Computed values

Q: What does PBEsol on r²SCAN+rVV10 geometries give for a free-standing rutile (P42/mnm) TiO$_{2}$(001) slab with 10 cation layers (2×2 cell, with 4 HCl taken up on each face per 84 Å² cell) (remark: not checked against measurements; these methods wrongly put other TiO2 phases below rutile)?
A: The energy relative to the bulk rutile (P42/mnm) phase and free HCl at 0 K is 36.4 meV per cation.